First-principles data

formula & functional & remark & rate per path of hopping on the terrace (25 °C) [s⁻¹] & rate per path of hopping on the terrace (100 °C) [s⁻¹] & rate per path of hopping on the terrace (250 °C) [s⁻¹] \\
\hline
single Pd adatom at an A step (with a square microfacet) of Au(111) & transition-state theory on PBEsol with r2SCAN+rVV10's prefactor & the same calculation in r2SCAN+rVV10 missed its lab check on barriers & 5.7e+09 & 1.7e+10 & 6.2e+10 \\